Calculated properties

We ran vdW-DF-cx on a (010) film of MnIr5 (about 11 Å thick, with Pt for the outermost Ir) and found that its work function is 5.24 eV.
We ran r2SCAN meta-GGA on La14InAl (space group P4/mmm) and found that its lattice constant a is 7.216 Å and its lattice constant c is 10.54 Å.